Simulation summary

PBEsol predicts that tetragonal UMn4P2 (No. 136) has an atomic volume of 12.4 Å³ per atom.
r2SCAN+SOC gives the (11-20) facet of rhombohedral ZrNb3C3 (No. 160) (6.3 Å thick film) a DOS within ~0.2 eV of E_F of 0.706 states/eV per atom.